Task: estimate the r²SCAN result for Te7O12F4 [P1].
Answer: net magnetization 0.00 μB per atom

Task: estimate the phonons alone in r2SCAN, at 300 K result for YSiH [Cmcm].
Answer: electron MFP at 300 K 18.2 nm

Q: What does r²SCAN give for LiBiO3 (lithium bismuthate) [R-3] (remark: without LO-TO splitting)?
A: The highest phonon wavenumber at q = 0 (without LO–TO splitting) is 563 1/cm.

Q: What does r2SCAN+rVV10 give for Ba3MnN3 [P6_3/m]?
A: The E_f is -0.89 eV/atom.

Task: estimate the r2SCAN+D4 result for BiI2Cl [C2/m].
Answer: calculated difference between the minimum direct gap and the fundamental band gap of the freestanding monolayer 0.25 eV, isolated-layer ionization energy IE (work function if metallic) 6.70 eV, work function difference ΔΦ between the two faces of a free-standing layer 0.00 eV, calculated band gap increase from bulk to freestanding monolayer 0.07 eV and net magnetic moment per unit area of a freestanding monolayer 0 μB per nm²

Q: What does HSE06, of the electrons alone, at long wavelengths give for Rb2NaSc(BO3)2 [P-3m1]?
A: The Δn is 0.109 and the refraction index is 1.698.

Task: estimate the r2SCAN+rVV10 result for CdSeO4 [Pmn21].
Answer: ρ 5.36 g/cm³, decomposition energy ΔEd (compound minus competing phases) -29 meV per atom and atomization energy per atom 3.60 eV/atom

Q: What does the Bethe-Salpeter equation (on r2SCAN's bands) give for Na9H4F5 [Immm]?
A: The BSE-calculated electron–hole binding energy of the lowest-lying spin-singlet exciton is 1.652 eV, the splitting between the lowest singlet and the lowest bright exciton is 0.000 meV, the energy of the first non-dark singlet exciton relative to the lowest singlet is 0.000 meV, the total oscillator strength per unit volume of the lowest-energy bright exciton is 7.02 per nm³, the oscillator strength f of the lowest-energy bright exciton, maximized over light polarization is 21.1 per nm³ and the singlet–triplet energy gap ΔEST is 563.0 meV.